Simulation summary

Calculations on Ni5Au8Cu2 intermetallic (space group Immm) with PBE yield a volume of 14.8 Å³/atom. Calculations on w-BN (space group P63mc) (+3% uniaxial strain along [11-20]) with PBEsol yield an energy relative to the unstrained cell of 14.31 meV/atom and a uniaxial stress, positive in tension of 25.31 GPa. Calculations on Eu3Ga2As4 (europium gallium arsenide) (space group C2/c) with PBE+U yield an energy of formation of -0.87 eV/atom. Calculations on MoNbS2Se2 (space group Cm) with PET-MAD-S 1.6 (machine-learned potential) (remark: doubtful: it includes the strain energy of another functional's geometry) yield an energy of formation of -0.97 eV/atom. Calculations on MgCd2ZnS4 (magnesium cadmium zinc sulfide) (space group P3m1) (P3m1 ordering, 20% unlike pairs) with PBE yield a theoretical band gap of 1.51 eV. Calculations on HfSnO4 (hafnium tin oxide) (space group Cmmm) (uniaxial strain ε = -1.2% along [100]) with PET-OMAD-S (machine-learned potential) yield an energy relative to the unstrained cell of 1.855 meV/atom and a uniaxial stress, positive in tension of -4.059 GPa. Calculations on simple cubic Bi (space group Pm-3m) with PBEsol yield a lattice constant a of 3.223 Å, a density of 10.37 g/cm³ and a mean distance to the nearest neighbour of 3.223 Å. In experiments on Bi (R-3m), the density is 9747 kg/m³ (293 K). With MACE-MPA-0 (machine-learned potential), we obtain for ruthenium (at 4 GPa) an elastic constant C44 of 194.2 GPa. As measured, Ru (hexagonal, P63/mmc) at ambient pressure has a C44 of 180.6 GPa (single crystal, 298 K).